Computed values

With PBE, we obtain for ZrTiSeS3 (Amm2) (remark: doubtful: it includes the strain energy of another functional's geometry) an energy of mixing from ZrTiS4 and ZrTiSe4 in the Cmmm structure of -2.781 meV/atom.